2H-CSi in P6$_3$mc
functional: PW91
total energy with respect to the P3m1 structure: 4.03 meV per atom